r²SCAN+rVV10 run on Sc4Te4Se (001) surface (space group C2/m), Te-terminated, with Sc and Te beneath finished: displacement of surface tellurium atoms away from the middle of the slab = 0.04 Å
DFT-r2SCAN run on Sc4PdAgZn2 (10-11) surface (space group R-3m), terminated by a half layer of Ag, with Sc beneath finished: displacement of surface silver atoms away from the middle of the slab = -0.22 Å
DFT-r2SCAN run on SrRhIrGa2 (space group I-4m2), (001) surface, ending in half a plane of Sr over Ga finished: displacement of surface strontium atoms away from the middle of the slab = -0.25 Å
DFT-r2SCAN run on Sr2RhF7 (102) surface (space group P2_1/c), F-terminated, with 4 F and SrRh beneath finished: displacement of surface fluorine atoms away from the middle of the slab = -0.43 Å
DFT-r2SCAN run on Pr3NbO4Cl6 (10-10) surface (space group P6_3/m), Cl-terminated, with Cl beneath finished: displacement of surface chlorine atoms away from the middle of the slab = -0.07 Å
DFT-r2SCAN run on CsTaB2O6 (110) surface (space group Pmn2_1), terminated by O (out of BO2), with BO (out of BO2) and 2 O beneath finished: displacement of surface oxygen atoms away from the middle of the slab = 0.82 Å
DFT-r2SCAN run on L12 TiPd3 (111) surface, TiPd3-terminated, with TiPd3 beneath finished: displacement of surface palladium atoms away from the middle of the slab = 0.01 Å, displacement of surface titanium atoms away from the middle of the slab = -0.18 Å
r²SCAN+rVV10 run on CsCl-type CsI (space group Pm-3m), (100) surface, ending in half a plane of Cs over I finished: displacement of surface cesium atoms away from the middle of the slab = -0.47 Å
r²SCAN+rVV10 run on PtSe2 (space group R-3m), (0001) surface, ending in Se over Pt, Se and Se finished: displacement of surface selenium atoms away from the middle of the slab = 0.03 Å
r²SCAN+rVV10 run on AgAl5Se8 (001) surface (space group P-42m), terminated by a half layer of Ag, with 2 Se beneath finished: displacement of surface silver atoms away from the middle of the slab = -1.11 Å
r²SCAN+rVV10 run on TlI-type SnS (111) surface, SnS-terminated, with SnS beneath finished: displacement of surface sulfur atoms away from the middle of the slab = -0.06 Å, displacement of surface tin atoms away from the middle of the slab = -0.11 Å
r²SCAN+U run on NiPdF6 (01-12) surface (space group R-3), terminated by a half layer of F, with 2 F and NiPd beneath finished: displacement of surface fluorine atoms away from the middle of the slab = 0.01 Å
DFT-r2SCAN run on La3FeInS7 (space group P63), (10-10) surface, ending in half a plane of Fe over S, S, S, La, LaS, InS, La, S, S, S, S, La, InS, LaS, La, S, S, S, 2 Fe and S finished: displacement of surface iron atoms away from the middle of the slab = -0.73 Å
DFT-r2SCAN run on α-Zr (10-11) surface, Zr-terminated, with Zr beneath finished: displacement of surface zirconium atoms away from the middle of the slab = -0.11 Å
r²SCAN+rVV10 run on La6SiSe2S3 (100) surface (space group C2/m), La2SeS-terminated, with La2SiS beneath finished: displacement of surface lanthanum atoms away from the middle of the slab = -0.11 Å, displacement of surface sulfur atoms away from the middle of the slab = 0.04 Å, displacement of surface selenium atoms away from the middle of the slab = 0.13 Å
DFT-r2SCAN run on HfGa2-type TiAl2 (116) surface, TiAl2-terminated, with TiAl2 beneath finished: displacement of surface titanium atoms away from the middle of the slab = -0.12 Å, displacement of surface aluminum atoms away from the middle of the slab = 0.14 Å
DFT-r2SCAN run on Bi2FeO6 (space group P42/mnm), (001) surface, ending in half a plane of FeO2 over BiO2 finished: displacement of surface iron atoms away from the middle of the slab = -0.26 Å
DFT-r2SCAN run on TmFe2O4 (10-17) surface (space group R-3m), O-terminated, with a half layer of Fe and O beneath finished: displacement of surface oxygen atoms away from the middle of the slab = -0.43 Å
r²SCAN+U run on YCo3O6 (010) surface (space group C2/m), CoO2-terminated, with YCoO2 beneath finished: displacement of surface oxygen atoms away from the middle of the slab = -0.04 Å, displacement of surface cobalt atoms away from the middle of the slab = -0.11 Å
DFT-r2SCAN run on Ti3Fe2Ga3 (10-10) surface (space group P-62m), terminated by a half layer of TiGa, with Ga beneath finished: displacement of surface titanium atoms away from the middle of the slab = -0.25 Å, displacement of surface gallium atoms away from the middle of the slab = -0.05 Å
r²SCAN+rVV10 run on Rb2TiBr6 (space group Fm-3m), (110) surface, ending in 2 Br over Rb2TiBr2 finished: displacement of surface bromine atoms away from the middle of the slab = -0.02 Å
DFT-r2SCAN run on Ni3PdSi4 (120) surface (space group Pmm2), Ni3PdSi4-terminated, with Ni3PdSi4 beneath finished: displacement of surface nickel atoms away from the middle of the slab = -0.08 Å, displacement of surface palladium atoms away from the middle of the slab = 0.02 Å
DFT-r2SCAN run on BaYF5 (110) surface (space group C2/c), F-terminated, with Ba beneath finished: displacement of surface fluorine atoms away from the middle of the slab = -0.19 Å
DFT-r2SCAN run on Zn2MnPd2O8 (100) surface (space group C2/m), Zn-terminated, with 4 O beneath finished: displacement of surface zinc atoms away from the middle of the slab = -0.72 Å